Simulation summary

We ran transition-state theory on r2SCAN+rVV10 on the reaction Ru(dmpd)2 → C14H21Ru* + H* (by C-H scission; Ru(dmpd)2 = bis(2,4-dimethylpentadienyl)ruthenium) at a full inhibitor layer of acetic acid (bound by AcOH → C2H3O2* + ½ H2; 7.6 per nm²), less one molecule per cell, on bare Ru(0001) (1.57 nm² cell, gas at 10 Pa) (remark: not checked against measurements; with estimated vibrations) and found that its Arrhenius parameter E_a for the rate constant from the adsorbed state at 250 °C is 1.75 eV, its base-10 logarithm of the Arrhenius A factor for reaction from the adsorbed precursor state in s⁻¹ at 250 °C is 12.3, its common logarithm of the forward reaction rate coefficient (per second, from the adsorbed state) at 250 °C is -4.5 and its log10 of the probability of reaction per gas-surface collision at 250 °C is -18.7. We ran transition-state theory on optB88-vdW//r2SCAN+rVV10 on RuO4 adsorbed on a full inhibitor layer of pivalic acid (bound by tBuCOOH + OH* → C5H9O2* + H2O; 2.8 per nm²) on a-SiO2 slab with 4.1 surface OH per nm² (surface cell area 1.45 nm²) (remark: not checked against measurements; one patch of a glass that a learned potential made; the slab has a lower form; with estimated vibrations) and found that its Arrhenius E_des for intact molecular desorption at 250 °C is 0.57 eV, its common logarithm of k_des in s⁻¹ for the molecularly adsorbed species leaving intact at 150 °C is 8.6, its common logarithm of k_des in s⁻¹ for the molecularly adsorbed species leaving intact at 250 °C is 10.0 and its common logarithm of k_des in s⁻¹ for the molecularly adsorbed species leaving intact at 350 °C is 10.8. When Mg-doped monoclinic Hf0.5Zr0.5O2 (P21/c) with Mg on 3.12% of cation sites and charge-compensating vacancies on 1.56% of O sites (epitaxial constraint: polar phase (111), biaxial strain -1%, orientation of lowest energy for this phase, 1 SQS, Zr16Hf15MgO63) is calculated with DFT-LDA (remark: not checked against measurements; the monoclinic phase is strongly distorted), the energy referenced to the polar Pca21 film is 40.2 meV per formula unit. We ran rev-vdW-DF2 on a parallel bilayer of HfS2 on H-MoTe2 sliding from AbA BcA to AbA CaB stacking (stacking written from the bottom layer up, anion sites capitalized, lattice mismatch fully accommodated by strain) (remark: not checked against measurements; rough, as the gap is nearly or fully closed) and found that its change in the electrostatic potential discontinuity, top-side minus bottom-side vacuum is 9.0 mV and its switchable P_2D (half the absolute change in vertical dipole per area) is 0.040 pC/m. When nickel disilicide (Fm-3m) (single-crystalline, (111) top surface, I ∥ [10-1], specularity parameter p = 0 at all surfaces) is calculated with r2SCAN + a Boltzmann size-effect model (remark: not checked against measurements; its bulk resistivity comes from a calculation that missed its lab check), the 295 K resistivity of a 5 nm-thick film is 28.6 μΩ·cm, the 295 K resistivity of a 10 nm-thick film is 20.2 μΩ·cm and the 295 K resistivity of a 20 nm-thick film is 15.7 μΩ·cm. When the reactant complex of the gas-phase reaction Si(CH3)3(OCH3) + Si(O)(OSiH3)2 → Si(CH3)3(OSi(OCH3)(OSiH3)2) (singlet; second reactant: a molecular model of a silanone, which is an Si=O; surface modeled: silica) is calculated with ωB97X-D3(BJ), the Si-O bond length (bond that breaks during the reaction) is 1.77 Å, the Si-O MBO (bond broken on reaction) is 0.73, the bond distance d_Si–O of the shorter bond created by the reaction is 1.80 Å, the Mayer bond order of the shorter Si-O bond formed in the reaction is 0.64, the Si–O bond length (longer bond formed by the reaction) is 2.94 Å and the MBO of the longer Si–O bond formed by the reaction is 0.07. When the gas-phase reaction H2O → OH + H is calculated with rev-vdW-DF2//PBE0-D3(BJ) (remark: not checked against measurements), the Δ_rH(298 K) is 503.0 kJ/mol. When the gas-phase reaction WOCl4 + H2 → W(O)HCl3 + HCl is calculated with transition-state theory on ωB97M(2)//PBE0-D3(BJ) (remark: not checked against measurements), the common logarithm of the pseudo-unimolecular rate constant in s⁻¹ at 200 °C with the co-reactant at 100 Pa is -12.9, the common logarithm of the pseudo-unimolecular rate constant in s⁻¹ at 300 °C with the co-reactant at 100 Pa is -9.9 and the common logarithm of the pseudo-unimolecular rate constant in s⁻¹ at 400 °C with the co-reactant at 100 Pa is -7.8. We ran r2SCAN+rVV10 on wurtzite ZnO doped with 50% Mg on the cation sites (fully relaxed, single Zn24Mg24O48 SQS) and found that its effective coordination of Zn atoms is 4.0, its mean bond length around Zn is 1.974 Å, its effective coordination of Mg atoms is 4.0, its mean bond length around Mg is 1.963 Å, its effective coordination of O atoms is 4.0 and its mean bond length around O is 1.968 Å. We ran rev-vdW-DF2//r2SCAN+rVV10 on the etch step (*Si)(*SiH)2SiF + H2O(g) → (*Si)(*SiH)SiF(OH) + *SiH2 (H2O breaking the Si-Si chain bond) on hydrogen-terminated silicon (110) with one Si-H bond per top-layer atom (cell area 1.25 nm²) (remark: not checked against measurements) and found that its adsorption energy of the pre-reaction complex (negative if exothermic) is -0.21 eV and its product energy relative to the separated reactants is 0.07 eV. We ran r2SCAN meta-GGA on an O interstitial defect paired with a native C interstitial (O_i–C_i) in 4H-silicon carbide (P63mc) (4H polytype, charge 0, C1 symmetry, atom: the defect's C, with 2 C and 2 Si as neighbours) and found that its on-site force constant along the stiffest axis (all other atoms fixed) is 53.2 eV/Å², its on-site IFC (intermediate axis, other atoms fixed) is 31.1 eV/Å² and its on-site force constant along the softest direction (all other atoms fixed) is 13.5 eV/Å². We ran rev-vdW-DF2 on the reaction NH3* + Cl* → NH2* + HCl* on Ni/Si-terminated NiSi(010) (axes b < a < c) and found that its N-H bond length in the transition state (breaking bond) is 2.65 Å, its transition-state H–Cl distance for the bond being formed is 1.31 Å, its absolute value of the transition-state imaginary frequency, frozen slab is 278 cm⁻¹, its net Bader charge of the adsorbate at the transition state is -0.80 e and its ZPE correction to the forward barrier is -0.19 eV. When Hf(cyclo[CCHCHCHCH])Cl3 adsorbed on Si-terminated HfSi(210) (axes b < c < a) is calculated with optB88-vdW//rev-vdW-DF2 (remark: the same calculation in rev-vdW-DF2 missed its lab check), the ΔE_f [Hf(s), CH4(g), HCl(g), H2(g) reference] is -1.88 eV. When the dissociation of gaseous SiH3(NC4H8)⁺ into SiH2(NC4H8) and H⁺ (ligand: pyrrolidino) is calculated with ωB97M-V//ωB97X-D3(BJ) (remark: not checked against measurements), the ΔE_diss(0 K) is 9.48 eV. We ran ωB97M-V//ωB97X-D3(BJ) on gaseous PdO(OH) (name: hydroxooxopalladium) and found that its energy of the optimised anion relative to the vertically formed anion is -0.08 eV. We ran r2SCAN meta-GGA on an In atom (bonded to 5 O; 3.78 Å from the defect) at interstitial H (charge +1; as a hydroxyl; nearest metals In at 2.6 Å, In at 2.7 Å, Zn at 2.7 Å, Zn at 2.8 Å and Zn at 3.0 Å) in amorphous multicomponent oxide with In, Ga and Zn cations in a mole ratio of 2:1:2 (remark: such values missed their lab check, which had only other elements; a learned potential made the glass; the sign means little, as η is near 1) and found that its ¹¹⁵In quadrupolar coupling constant C_Q is 248 MHz and its electric field gradient asymmetry parameter is 0.95. We ran RPBE on r2SCAN+rVV10 geometries on lone Nb adatom on a suspended h-BN sheet, one layer thick, with a tetravacancy of one N and its three neighbours, its 6 edge atoms each saturated with one H (remark: not checked against measurements; a trap on the path costs more to leave; assumes that the spin changes freely) and found that its energy barrier for passing through the monolayer from the landing site is 0.93 eV. When gaseous GaH(NH2) (name: amidohydridogallium) is calculated with binary-encounter-Bethe (BEB) theory on Hartree-Fock orbitals with an ωB97M-V threshold (remark: not checked against measurements), the electron-impact total ionization cross section (TICS) at 8 eV is 0.00435 Å², the electron-impact total ionization cross section (TICS) at 10 eV is 0.302 Å², the electron-impact total ionization cross section (TICS) at 12 eV is 0.708 Å², the electron-impact total ionization cross section (TICS) at 15 eV is 1.53 Å², the electron-impact total ionization cross section (TICS) at 20 eV is 2.85 Å² and the electron-impact total ionization cross section (TICS) at 30 eV is 4.57 Å². We ran ωB97M-V//r2SCAN+rVV10 on (cyclopentadienyl)tris(dimethylamido)hafnium adsorbed on a full inhibitor layer of butanal (bound by butanal → C4H8O*; 0.9 per nm²) on a-Si3N4 with 4.3 NH2/nm² and 4.3 NH/nm² (surface cell area 1.16 nm²) (remark: not checked against measurements; one patch of a glass that a learned potential made; the slab has a lower form) and found that its adsorption energy for molecular (undissociated) adsorption, negative if favourable is -1.37 eV. We ran r2SCAN ΔSCF on r2SCAN+rVV10 geometries on a Si atom (bonded to 3 C and Cl) of intact adsorbed SiMe3Cl on hydroxylated m-ZrO2(-111) at a bridging OH coverage of 4.5 nm⁻² (coverage = 0.75/nm2) (remark: its lab check passed, but had no case like this; at best metastable, as a reacted form is lower) and found that its E_B(Si 2p3/2) (adsorbate-free surface E_vac = 0, calibrated to one experimental line) is 106.43 eV. We ran LAK on r2SCAN geometries on an O atom (of a hydroxyl; neighbours Zn at 2.03 Å (which has 3 O), In at 2.26 Å (5 O), In at 2.27 Å (6 O); H at 0.987 Å; 0.99 Å from the defect) at an O vacancy holding two H (charge +2; as one H on metal and a hydroxyl; the missing O was bonded to 3 In and 1 Zn; nearest metals In at 1.8 Å, Zn at 2.0 Å, In at 2.4 Å, In at 2.6 Å and Ga at 3.5 Å) in a-InGaZnO4 (remark: such values missed their lab check; a learned potential made the glass; includes a lasting rearrangement of the glass) and found that its nuclear quadrupole coupling constant C_Q of ¹⁷O is -5.40 MHz and its electric field gradient asymmetry parameter is 0.10. We ran HSE06 on r2SCAN geometries on an O atom (bonded to 3 In and 1 Zn; 4.00 Å from the defect) at interstitial H (charge -1; as a hydroxyl; nearest metals Zn at 2.5 Å, Zn at 2.5 Å, Zn at 2.6 Å, Zn at 2.6 Å and In at 2.7 Å) in amorphous indium-zinc oxide (1:2 In:Zn) (remark: such values missed their lab check; a learned potential made the glass; it may ionize in a larger cell; metals trap two of the electrons, and in HSE06 such forms are almost never as stable as charge +1; the sign means little, as η is near 1) and found that its nuclear quadrupole coupling constant C_Q of ¹⁷O is -2.37 MHz. When a Si dangling bond (backed by two N and one O) near the interface of Si4O5N2 on Si(001) (4.1 Å into the amorphous Si4O5N2 from interface 1, total charge 0, reaction: Si-Cl + H2O → Si-OH + HCl) is calculated with RPBE (remark: one path at one site in one model; an end point may not be fully relaxed; the path dips below its start; not checked against measurements), the initial-state energy E_IS referenced to the isolated neutral passivated dangling bond and H2O(g) is 0.46 eV. We ran r2SCAN+rVV10 on C2H6 on the TiN(111) surface passivated by a complete layer of NH where the next N layer would be (adsorbed as the whole molecule, 1.08 per square nanometre) (remark: not checked against measurements; an idealized termination) and found that its adsorption energy E_ads (negative = exothermic) is -0.23 eV. We ran scalar-relativistic r2SCAN on an isolated pair of neutral Mg and Tc atoms (lowest electronic state found, head-on collision, by centre-of-mass energy) (remark: not checked against measurements) and found that its classical turning point at 300 eV is 0.727 Å, its classical turning point at 1000 eV is 0.503 Å and its classical turning point at 3000 eV is 0.3321 Å. We ran scalar-relativistic MP2 on a two-atom system of uncharged Li and Al in free space (lowest electronic state obtained, classical binary collision, repulsive part of the potential only, energy in the centre-of-mass frame) (remark: not checked against measurements) and found that its σ_m at 100 eV is 1.34 Å², its σ_m at 300 eV is 0.628 Å², its σ_m at 1000 eV is 0.202 Å² and its σ_m at 3000 eV is 0.0608 Å². When ClF3 adsorbed on bare β-Ga2O3(010) (coverage 0.73 per nm², intact) is calculated with r2SCAN+rVV10 (remark: the surface is metastable, as it has a lower form; at best metastable, as a reacted form is lower in r2SCAN+rVV10), the adsorbate net charge from Bader analysis is -0.21 e and the change in vacuum level on adsorption is 0.03 eV. When F⁺ fragment ion production via e⁻ + IF2 → IF + F⁺ + 2e⁻ in the gas phase is calculated with ωB97M-V//ωB97X-D3(BJ) (remark: not checked against measurements), the 0 K thermochemical limit for the reaction is 19.48 eV. We ran r2SCAN-D4/SMD//B3LYP-D4 with no outer waters and a literature proton hydration energy on the aqueous-phase deprotonation reaction [Pt(NH3)(H2O)3]²⁺ → [Pt(NH3)(OH)(H2O)2]⁺ + H⁺ (remark: the same calculation in ωB97M-V/SMD missed its lab check; the method's mean absolute error on like measurements is 4.0 log units) and found that its pKa value at 25 °C is -1.7. We ran HSE06+rVV10 on r2SCAN+rVV10 geometries on single Y atom on freestanding pristine monolayer 1T-HfSe2 (remark: the same calculation in r2SCAN+rVV10 missed its lab check; may not be converged) and found that its binding strength at the deepest site, measured from the isolated atom (positive if bound) is 4.14 eV and its transition-state energy relative to the isolated atom, for passage through the sheet is -1.40 eV. We ran PBEsol on rescaled r2SCAN geometries on a free-standing 0.61 nm thick (100) film of scandium trialuminide (Pm-3m) (3 atomic layers, Al-terminated on both sides, ordered N adlayer of 6 atoms/nm² on the top surface) (remark: this method missed its lab check on elements' work functions) and found that its mean work function φ (upper and lower surfaces) is 4.34 eV. We ran HSE06 on r2SCAN geometries on an O atom (neighbours Ga at 1.90 Å (which has 3 O), Zn at 1.98 Å (4 O), Zn at 2.08 Å (4 O), Zn at 2.09 Å (4 O); 3.1 Å from the defect) at an O vacancy (charge +1; the missing O was bonded to 2 Ga and 2 Zn; nearest metals Ga at 1.8 Å, Ga at 1.8 Å, Zn at 2.3 Å, Zn at 2.4 Å and Zn at 3.5 Å) in amorphous gallium-zinc oxide (1:1 Ga:Zn) (remark: a learned potential made the glass; this form is never the stable one in HSE06) and found that its s contribution to the local spin moment in the PAW sphere is 0.007 electrons and its l = 1 projected spin population in the atom's PAW augmentation sphere is 0.047 electrons.